Computed values

| crystal | system | functional | remark | minimum Co-Al distance from the solute [angstrom] | minimum Co-N distance from the solute [angstrom] | net atomic charge of the Co solute (Bader) [e] | atomic magnetic moment of the Co solute, Hirshfeld partitioning [μ_B] | Voronoi volume of the Co solute [Å^3] |
|---|---|---|---|---|---|---|---|---|
| Co replacing Sc at the coincidence heterointerface of Al₃Sc(111) and the N-terminated (111) face of TiN | site of lowest segregation energy, one solute atom per 0.87 nm², near-coincidence match of 1:4 surface cells, in-plane rotation 0°, misfit accommodated by straining TiN -3.4% and -3.4% | r2SCAN | an idealized interface, with no sites tried inside the TiN | 2.24 | 2.84 | -3.91 | 0.00 | 12.0 |